DFT results

HSE06-D3//r2SCAN+rVV10 predicts that amorphous SiO2 bearing 4.1 Si-CH3 per nm², with adsorbed SiCl4 (coverage 0.69 per nm², reacted: split into SiCl3 (on O) and Cl (on Si), 1 Si-Cl bond opened) (remark: not checked against measurements; one small patch, and a learned potential made the glass; other products may be lower) has a reactive chemisorption energy, gas-phase reference (negative = exothermic) of -1.97 eV.

r2SCAN+rVV10 predicts that SiMe2(NMe2)2 adsorbed on bare rutile SnO2(110) (coverage 0.78 per nm², reacted: split into SiC4H12N (on O) and C2H6N (on Sn), 1 Si-N bond opened) (remark: not checked against measurements; depends on the slab's thickness; other products may be lower) has a reactive chemisorption energy, gas-phase reference (negative = exothermic) of -2.78 eV.

ωB97M-V//r2SCAN+rVV10 gives NF3 adsorbed on hydroxylated hexagonal La2O3(0001) with 10.0 OH per nm² (coverage 0.83 per nm², reacted: split into NF2 (unbound) and F (on La), 1 F-N bond opened) (remark: not checked against measurements; one of several forms of this termination; the surface is metastable, as it has a lower form; other products may be lower) a reactive chemisorption energy, gas-phase reference (negative = exothermic) of -0.30 eV.

HSE06-D3//r2SCAN+rVV10 gives OH adsorbed on GaN(0001), with OH on three in four of the top Ga atoms and H2O on the rest (coverage 0.95 per nm², reacted: OH2 (with H from the surface, unbound)) (remark: not checked against measurements; the slab has an unscreened polarization field; the surface is metastable, as it has a lower form; other products may be lower) a reactive chemisorption energy, gas-phase reference (negative = exothermic) of -0.53 eV.

r2SCAN+rVV10 gives SiH2(NMe2)2 adsorbed on bare Ru(0001) (coverage 0.99 per nm², reacted: split into SiC4H13N2 (on Ru) and H (on Ru), 1 Si-H bond opened) (remark: this method missed its lab check; other products may be lower) a reactive chemisorption energy, gas-phase reference (negative = exothermic) of -4.22 eV.

r2SCAN+rVV10 gives SiHCl3 adsorbed on bare W(110) (coverage 0.88 per nm², reacted: split into SiHCl2 (on W) and Cl (on W), 1 Si-Cl bond opened) (remark: this method missed its lab check; other products may be lower) a reactive chemisorption energy, gas-phase reference (negative = exothermic) of -3.80 eV.

rev-vdW-DF2 gives the MoOCl4/cubic TaN(100) adsorption system (bare surface, distorted) (coverage 0.65 per nm², reacted: split into MoCl4 (on N and Ta) and O (on Ta), 1 Mo-O bond opened) (remark: the same calculation in r2SCAN+rVV10 missed its lab check; the thin slab distorts; the surface is metastable, as it has a lower form; other products may be lower) a reactive chemisorption energy, gas-phase reference (negative = exothermic) of -6.81 eV.

ωB97M-V//r2SCAN+rVV10 gives AlHMe2 adsorbed on bare α-Al2O3(0001) (coverage 0.73 per nm², reacted: split into AlCH3 (on O), H (on Al) and CH3 (on Al), 1 Al-H and 1 Al-C bonds opened) (remark: not checked against measurements; counts from the monomer, though the vapour can be largely dimers) a reactive chemisorption energy, gas-phase reference (negative = exothermic) of -4.38 eV.

rev-vdW-DF2//r2SCAN+rVV10 predicts that Hf(NMe2)4 adsorbed on hydroxylated wurtzite ZnO(10-10), with 3.0 terminal OH, 3.0 bridging OH and 3.0 H2O per nm² (coverage 0.75 per nm², reacted: HfC8H25N4 (with H from the surface, on O)) (remark: not checked against measurements; other products may be lower) has a reactive chemisorption energy, gas-phase reference (negative = exothermic) of -2.11 eV.

RPBE predicts that HF adsorbed on bare Nb(110) (coverage 0.81 per nm², reacted: split into F (on Nb) and H (on Nb), 1 F-H bond opened) (remark: the same calculation in r2SCAN+rVV10 missed its lab check; other products may be lower) has a reactive chemisorption energy, gas-phase reference (negative = exothermic) of -2.45 eV.

rev-vdW-DF2//r2SCAN+rVV10 predicts that SiH3(NMe2) adsorbed on Ge(100)-(2×1), with one OH and one H on each dimer, and every OH on the same side of the row (coverage 0.78 per nm², reacted: SiC2H10NO (with OH from the surface, on Ge)) (remark: not checked against measurements; other products may be lower) has a reactive chemisorption energy, gas-phase reference (negative = exothermic) of -0.78 eV.

r2SCAN+rVV10 gives SiMeCl3 adsorbed on bare Rh(111) (coverage 1.01 per nm², reacted: split into SiCH3Cl2 (on Rh) and Cl (on Rh), 1 Si-Cl bond opened) (remark: this method missed its lab check; other products may be lower) a reactive chemisorption energy, gas-phase reference (negative = exothermic) of -2.69 eV.

r2SCAN+rVV10 gives WF6 on the pristine bixbyite In2O3 (111) surface (coverage 0.56 per nm², reacted: split into WF5 (on In and O) and F (on In), 1 W-F bond opened) (remark: not checked against measurements; other products may be lower) a reactive chemisorption energy, gas-phase reference (negative = exothermic) of -3.32 eV.

ωB97M-V//r2SCAN+rVV10 predicts that Ga(NMe2)3 adsorbed on bare β-Ga2O3(010) (coverage 0.73 per nm², reacted: split into GaC4H12N2 (on Ga and O) and C2H6N (on Ga), 1 Ga-N bond opened) (remark: not checked against measurements; counts from the monomer, though the vapour can be largely dimers; the surface is metastable, as it has a lower form; other products may be lower) has a reactive chemisorption energy, gas-phase reference (negative = exothermic) of -5.17 eV.

HSE06-D3//r2SCAN+rVV10 gives HF adsorbed on the clean AlN(10-10) surface (coverage 1.08 per nm², reacted: split into F (on Al) and H (on N), 1 F-H bond opened) (remark: not checked against measurements) a reactive chemisorption energy, gas-phase reference (negative = exothermic) of -3.60 eV.

RPBE-D3//r2SCAN+rVV10 gives F2 adsorbed on a free sheet of graphene (coverage 0.77 per nm², reacted: split into 2 × F (on C), 1 F-F bond opened) (remark: not checked against measurements; other products may be lower) a reactive chemisorption energy, gas-phase reference (negative = exothermic) of -1.72 eV.

vdW-DF2 gives Mg(EtCp)2 adsorbed on bare Cu(111) (coverage 0.67 per nm², reacted: split into MgC7H9 (on Cu) and C7H9 (on Cu), 5 Mg-C bonds opened) (remark: the same calculation in r2SCAN+rVV10 missed its lab check; other products may be lower) a reactive chemisorption energy, gas-phase reference (negative = exothermic) of -0.79 eV.

rev-vdW-DF2//r2SCAN+rVV10 predicts that H2S on the pristine bixbyite Y2O3 (111) surface (coverage 0.52 per nm², reacted: split into SH (on Y) and H (on O), 1 S-H bond opened) (remark: not checked against measurements; other products may be lower) has a reactive chemisorption energy, gas-phase reference (negative = exothermic) of -2.43 eV.

ωB97M-V//r2SCAN+rVV10 gives Hf(NMe2)4 adsorbed on β-Si3N4(0001) with 6.0 OH and 6.0 NH per nm² (coverage 0.67 per nm², reacted: HfC8H25N4 (with H from the surface, on O)) (remark: not checked against measurements; the surface is metastable, as it has a lower form; other products may be lower) a reactive chemisorption energy, gas-phase reference (negative = exothermic) of -2.13 eV.

r2SCAN+rVV10 predicts that Ti(OiPr)4 adsorbed on bare monoclinic ZrO2(-111) (coverage 0.56 per nm², reacted: split into TiC9H21O3 (on O and Zr) and C3H7O (on Zr), 1 Ti-O bond opened) (remark: not checked against measurements; other products may be lower) has a reactive chemisorption energy, gas-phase reference (negative = exothermic) of -3.78 eV.

rev-vdW-DF2//r2SCAN+rVV10 gives AlMe3 adsorbed on Si0.5Ge0.5(100)-(2×1), with one H on each dimer atom (coverage 0.82 per nm², reacted: split into AlC2H6 (on Ge) and CH3 (on Si), 1 Al-C bond opened) (remark: not checked against measurements; one random arrangement of the alloy; counts from the monomer, though the vapour can be largely dimers; other products may be lower) a reactive chemisorption energy, gas-phase reference (negative = exothermic) of -0.88 eV.

HSE06-D3//r2SCAN+rVV10 predicts that SiH2Cl2 adsorbed on the clean InP(110) surface (coverage 0.68 per nm², reacted: split into SiH2Cl (on P) and Cl (on In), 1 Si-Cl bond opened) (remark: the same calculation in r2SCAN+rVV10 missed its lab check; other products may be lower) has a reactive chemisorption energy, gas-phase reference (negative = exothermic) of -1.57 eV.

r2SCAN+rVV10 predicts that Mo(C6H6)2 adsorbed on the clean RuO2(110) surface (coverage 0.85 per nm², reacted: split into MoC6H6 (on O and Ru) and C6H6 (unbound), 6 Mo-C bonds opened) (remark: this method missed its lab check; the slab's magnetism is unchecked; the slab's magnetism is probably much exaggerated; other products may be lower) has a reactive chemisorption energy, gas-phase reference (negative = exothermic) of -3.94 eV.

vdW-DF2 predicts that AlMe2Cl adsorbed on bare NiSi(010), in the setting Pnma, whose b is the shortest axis (coverage 0.89 per nm², reacted: split into AlCH3Cl (on Ni and Si) and CH3 (on Si), 1 Al-C bond opened) (remark: not checked against measurements; the thin slab distorts; counts from the monomer, though the vapour can be largely dimers; the surface is metastable, as it has a lower form; other products may be lower) has a reactive chemisorption energy, gas-phase reference (negative = exothermic) of -1.27 eV.